Computed values

crystal; symmetry; case; functional; remark; electron work function [eV]
ordered In2SSe1.5Te0.5; Pm; sheet, 2 layers; PBEsol+D3; doubtful; 5.70
ordered Ta0.6Nb0.4C(001); Immm; 15.7 Å film; hybrid DFT (HSE06); -; 3.99
Hf2TiSe4Te2; Cm; sheet, 2 layers; rev-vdW-DF2; -; 5.22
Mo2C; -; (11-20) film, about 10 Å thick; DFT (PBEsol); -; 4.13
Mn5ZnGa2; I4/mmm; (100) surface, 9.4 Å film; HSE12; doubtful; 4.34
YZrN2(110); P4/mmm; 9.4 Å film; WC; doubtful; 1.75
Sr2Mn3As2O2(100); I4/mmm; 7.8 Å film; DFT (PBEsol); -; 3.33
Cs2PdAuO4; Amm2; (010) surface, 10.4 Å film; DFT (PBEsol); -; 3.56